Computed values

1. amorphous indium-zinc oxide (5:1 In:Zn), In atom (bonded to 6 O; to 7 O without the defect; 3.50 Å from the defect) at an O vacancy with one H 2.1 Å away (charge -1; as H on metal; the missing O was bonded to 3 In; the metals nearest to the vacant site are In at 1.7 Å, In at 1.8 Å, In at 2.2 Å, In at 3.6 Å and In at 3.9 Å): HSE06 on r2SCAN geometries (remark: such values missed their lab check, which had only other elements; a learned potential made the glass; the structure isn't a minimum in HSE06; metals trap two of the electrons, and in HSE06 such forms are almost never as stable as charge +1) ¹¹⁵In C_Q 191 MHz
2. amorphous In-Ga-Zn oxide (In:Ga:Zn = 2:3:1), In atom (with a share of the trapped electrons; neighbours O at 2.08, 2.12, 2.12 and 2.36 Å; nearest metal Zn at 2.53 Å; 2.2 Å from the defect) at an O vacancy with one H 2.9 Å away (charge -1; as H on metal; the missing O was bonded to 2 In and 2 Ga; the metals nearest to the vacant site are Zn at 0.9 Å, In at 2.2 Å, In at 2.4 Å, Ga at 2.6 Å and Zn at 3.4 Å): HSE06 on r2SCAN geometries (remark: such values missed their lab check, which had only other elements; a learned potential made the glass; metals trap two of the electrons, and in HSE06 such forms are almost never as stable as charge +1) ¹¹⁵In C_Q -285 MHz, EFG asymmetry parameter η 0.31
3. amorphous indium-zinc oxide (2:1 In:Zn), In atom (bonded to 6 O; to 5 O without the defect; 3.36 Å from the defect) at interstitial H (charge +1; as a hydroxyl; nearest metals Zn at 2.4 Å, In at 2.6 Å, In at 2.8 Å, In at 2.8 Å and In at 3.4 Å): HSE06 on r2SCAN geometries (remark: such values missed their lab check, which had only other elements; a learned potential made the glass; includes a lasting rearrangement of the glass; the sign means little, as η is near 1) ¹¹⁵In C_Q 226 MHz
4. amorphous indium-gallium oxide (2:1 In:Ga), In atom (bonded to 6 O at 2.09 to 2.27 Å), no defects, quench #4: r2SCAN with semicore states (remark: such values missed their lab check, which had only other elements; a learned potential made the glass) ¹¹⁵In C_Q 225 MHz
5. amorphous In-Ga oxide (In:Ga = 3:1), In atom (bonded to 6 O at 2.11 to 2.25 Å), defect-free, quenched sample 6: LAK on r2SCAN geometries (remark: such values missed their lab check, which had only other elements; a learned potential made the glass) ¹¹⁵In C_Q 146 MHz
6. a-InGaZnO (In:Ga:Zn = 3:2:1), In atom (bonded to 5 O at 2.06 to 2.47 Å), no defects, quench #8: r2SCAN with semicore states (remark: such values missed their lab check, which had only other elements; a learned potential made the glass) ¹¹⁵In C_Q -139 MHz